When the Au$_3$Cu (100) surface [I4/mmm] (film 4.0 angstroms in thickness) is calculated with DFT (r2SCAN), the surface energy is 1.2 J/m2.
When the ordered In$_{0.5}$Ga$_{0.25}$Al$_{0.25}$Te (100) surface [I$\bar{4}$2m] (film 12.4 angstroms in thickness) is calculated with N12 (remark: doubtful: it includes the strain energy of another functional's geometry), the surface energy is 0.1 J/m2.
We ran BEEF-vdW on the ordered In$_{0.2}$Ga$_{0.8}$As$_{0.2}$Sb$_{0.8}$ (100) surface [Imm2] (film 6.5 angstroms in thickness) (remark: doubtful: it includes the strain energy of another functional's geometry) and found that its surface energy is 0.5 J/m2.
When the Y$_2$Ge$_5$ (100) surface [Pmmn] (film 7.8 angstroms in thickness) is calculated with PET-OMat-S (machine-learned potential), the surface energy is 0.9 J/m2.
We ran r²SCAN+D3(BJ) on the RbGaPH (11$\bar{2}$0) surface [P3m1] (film 5.9 angstroms in thickness) and found that its surface energy is 0.5 J/m2.
When the (010) surface of Pb5CdS6 [C2/m] (12.3 Å film) is calculated with BEEF-vdW (remark: doubtful: it includes the strain energy of another functional's geometry), the surface energy is 0.4 J/m2.
We ran hybrid DFT (HSE06) on the MnNi$_5$Zn$_6$ (001) surface [Immm] (film 5.6 angstroms in thickness) (remark: doubtful: it includes the strain energy of another functional's geometry) and found that its surface energy is 1.5 J/m2.
When the (010) surface of Cd2ZnWO6 [P21/c] (8.2 Å film) is calculated with PET-MAD-S 1.6+D3(BJ) (machine-learned potential), the surface energy is 1.3 J/m2.